First-principles data

r2SCAN+rVV10 predicts that aluminum- and cerium-doped Pca2_1 Hf₀.₅Zr₀.₅O₂ with the two dopants on 6.25% and 3.12% of the cation sites respectively and 1.56% of the O sites vacant for charge compensation (no applied stress, one SQS realization with cell contents Zr₁₅Hf₁₄Al₂CeO₆₃) has an ECN(Al) of 5.7, an average bond distance of Al to its bonded neighbors of 1.957 Å, an ECN(Hf) of 6.5, an average bond distance of Hf to its bonded neighbors of 2.120 Å, an ECN(Zr) of 6.6 and an average bond distance of Zr to its bonded neighbors of 2.140 Å.